Simulation summary

Calculations on HoNiBi intermetallic in F-43m, no. 216 with r2SCAN yield a mean atomic volume of 21.9 Å³ per atom. With r2SCAN, we obtain for the (001) facet of barium copper sulfide (Ba2CuS3) in Pnma, no. 62 a surface energy σ of 0.52 J/m^2. With r2SCAN, we obtain for the (101) facet of SrZn5 intermetallic in Pnma, no. 62 (remark: on (101), C next to Sr, H to Zn) a final-state energy for CH4 dissociation onto adjacent sites (r2SCAN) of 0.73 eV. Calculations on the (211) facet of Th2MgGa2 intermetallic in P4/mbm, no. 127 with r2SCAN yield a surface energy σ of 1.32 J/m^2. With r2SCAN+rVV10, we obtain for barium niobium sulfide (Ba3Nb2S7) in I4/mmm, no. 139 a mean atomic volume of 24.6 Å³ per atom. Calculations on tantalum vanadium carbide (Ta2VC3) in C2/m, no. 12 with PBEsol yield a modulus of rigidity of 225 GPa and an E of 549 GPa. With r2SCAN+rVV10, we obtain for manganese indium aluminum antimonide (MnIn3Al8Sb12) in P1, no. 1 a mean atomic volume of 30.5 Å³ per atom. Calculations on nickel zirconium nitride (NiZr2N2) in I4/mmm, no. 139 with r2SCAN (remark: the magnetic order is undecided) yield a magnetic moment of 0.02 μB per atom. With r2SCAN, we obtain for MnPt6Zn5 intermetallic in Cmmm, no. 65 a modulus of rigidity of 71 GPa and an E of 190 GPa. With RPBE, we obtain for the (103) facet of yttrium nickel silicide (YNi2Si2) in I4/mmm, no. 139 (remark: on (103), next to Ni) an E_a(H2(g) dissociative adsorption, RPBE) of 0.31 eV, a dissociation barrier of adsorbed H2 (RPBE) of 0.42 eV and an E_TS for H2 dissociation in RPBE of 0.31 eV. Calculations on Sc4CuS2 in P63/mmc with r2SCAN (remark: the magnetic order is undecided) yield a largest atom-resolved magnetic moment of 0.26 μB, a μ_0M of 0.00 T, a magnitude of the spin polarization at the Fermi level of 0.00 % and an energy of the lowest non-ferromagnetic order relative to the ferromagnetic state of -2 meV per magnetic atom. With HSEsol, we obtain for PbHg7Zn24Se32 in Cm a magnetic moment of 0.00 μB per atom. Calculations on the (111) surface of HfZrO4 in P21 with r2SCAN yield a surface energy σ of 1.39 J/m^2. With r2SCAN, we obtain for MgAl2Po4 in I-4, no. 82 an electronic contribution to the dielectric constant from r2SCAN of 8.07. With r2SCAN, we obtain for a dilute Ga solute in TiW3 in Fm-3m an enthalpy of dissolution per Ga atom of -0.39 eV, a ΔH_sol(Ga) at saturation of 1.00 eV and a relaxation volume of the Ga solute of -0.5 Å3. With DD-r2SCANH with spin-orbit coupling, we obtain for sodium gallium selenide (Na3GaSe3) in P21/c, no. 14 a calculated band gap E_g of 4.07 eV. Calculations on TaMnAl intermetallic in Cmcm, no. 63 with r2SCAN yield a magnetic moment of 0.00 μB per atom. With HSE06+D3, we obtain for GeAsTe3 in P21/m, no. 11 an E_f of 0.02 eV/atom. Calculations on FeTiO3 in Cc (ion: H, by: interstitial, directions: 1) with a search for hops corrected in HSE06 (with a learned potential, which alone relaxed some or all structures) yield a hydrogen interstitial migration energy along the most favorable pathway (HSE06) of 0.471 eV. With the study of adsorption in HSE06+D4 (starting from r2SCAN's structures), we obtain for the (010) facet of praseodymium aluminum germanide (Pr2Al2Ge) in Cmcm, no. 63 a HSE06+D4 adsorption energy of oxygen of -1.08 eV. Calculations on the (112) facet of manganese cobalt germanide (Mn2CoGe) in Imm2, no. 44 with RPBE (remark: relaxed again into space group I-4m2) yield a C adsorption energy (RPBE) of 1.844 eV, a RPBE-calculated adsorption energy E_ads for CH3 of 0.58 eV and a ΔE_C* − ΔE_CH3* from RPBE of 1.26 eV. With r2SCAN, we obtain for manganese arsenide (Mn3As) in Cmcm, no. 63 a mean atomic volume of 14.2 Å³ per atom. With DD-r2SCANH with spin-orbit coupling, we obtain for AgCd2GaTe4 in I-42m a calculated band gap E_g of 1.35 eV. Calculations on L21 Ni2VGa with r2SCAN yield a magnetic moment of 0.00 μB per atom.